At the SOGGA level, the copper aluminum gallium oxide CuAlGaO<sub>4</sub> [Imma] shows a magnetization M of 0.14 μB/atom.
According to r2SCAN, Ti3Au2Ga [P4/mmm] has a formation enthalpy of -0.45 eV atom⁻¹.
According to BEEF-vdW, HfZrGe<sub>2</sub>O<sub>8</sub> [I-4] has an atomic volume of 10.7 Å^3/atom.
At the SOGGA level, Cs<sub>2</sub>CdCl<sub>2</sub>Br<sub>2</sub> [I4/mmm] shows a formation enthalpy of -1.60 eV atom⁻¹.
According to PBEsol, the barium gallium arsenide BaGaAs [P3m1] has an elastic tensor component C<sub>44</sub> of 38.20 GPa, a ν<sub>H</sub> of 0.271, a longitudinal sound velocity v<sub>l</sub> (polycrystalline) of 3.604 km s⁻¹, a polycrystalline shear wave velocity of 2.021 km s⁻¹ and an elastic-constant Debye temperature T<sub>D</sub> of 221.8 K.
According to r2SCAN+D3(BJ)-ATM, intermetallic Ti<sub>4</sub>Zn [I4/mmm] (biaxial ε<sub>∥</sub> = +2.4%, (100) plane) has an atomic volume of 16.8 Å^3/atom.
According to HSE06, K2PBr5 [I4mm] has an average electron effective mass of 0.54 m_e.
At the r2SCAN level, TiMo<sub>2</sub>Si<sub>2</sub>C<sub>5</sub> [R3m] (biaxial ε<sub>∥</sub> = -1%, (0001) plane) shows an atomic volume of 11.6 Å^3/atom.
According to SevenNet-0 (machine-learned potential), Sr<sub>6</sub>SnPbNF [F-43m] (using the Ca<sub>6</sub>SnPbNF cell parameters) has a softest optical mode frequency at q = 0 (negative if unstable) of 50.67 1/cm.
At the r2SCAN level, SnPbTi2O6 [P4mm] shows an average electron effective mass of 1.10 m_e.
According to r2SCAN+rVV10, tin(IV) selenide [R-3m] (P = 4.5 GPa) has a softest optical mode frequency at q = 0 (negative if unstable) of 114.5 1/cm.
According to PBEsol, WNbC [P-3m1] has a softest optical mode frequency at q = 0 (negative if unstable) of 77.13 1/cm, a phonon-limited basal-plane resistivity at 300 K of 14.93 micro-ohm cm, a ρ<sub>ph</sub>(300 K) along c of 13.45 micro-ohm cm, an electron-phonon coupling strength λ of 0.374 and an electron mean free path λ (300 K) of 8.092 nm.
At the WC level, α-tin [Fd-3m] (+1.6% uniaxial strain parallel to [001]) shows a density of states within about 0.2 eV of the Fermi energy of 0.085 states/eV per atom.
According to MS-B86bl, intermetallic Ba<sub>2</sub>CoGa [R3m] has an atomic volume of 36.1 Å^3/atom.
According to HISS, MgCuInS3 [Cm] has an atomic volume of 21.7 Å^3/atom.
At the r2SCAN level, barium gallate [Ama2] shows a mean high-frequency relative permittivity of 3.225 and a long-wavelength index of refraction (isotropic average) of 1.796.
According to LMBJ, the rubidium potassium thallium iodide Rb<sub>2</sub>KTlI<sub>4</sub> [P2/m] (remark: doubtful) has an average electron effective mass of 0.71 m_e.
According to HISS, Ag<sub>2</sub>SiS<sub>3</sub> [Cc] (under uniaxial strain of -3% in the [010] direction, other dimensions fixed) has a calculated bandgap of 3.20 eV.
At the r2SCAN level, intermetallic TiPd<sub>2</sub> [Immm] shows an atomic volume of 15.2 Å^3/atom.
According to r2SCAN, Sc<sub>3</sub>AlGeO<sub>8</sub> [Cm] (remark: doubtful) has an average electron effective mass of 0.90 m_e.
At the r2SCAN level, Ba<sub>4</sub>P<sub>2</sub>IBr [P2/m] shows a ⟨d⟩ from the I site to its 6 NNs of 3.645 angstrom.
According to HSE06, intermetallic Ta<sub>4</sub>Rh [I4/m] has a formation enthalpy of -0.31 eV atom⁻¹.
According to HSE06, the lanthanum zinc silicide LaZnSi [P4/nmm] has a bulk elastic modulus of 52 GPa.
At the HSE06 level, Pb5S4Se [R-3m] (remark: doubtful) shows a harmonic mean of the directional hole effective masses of 0.143 m_e.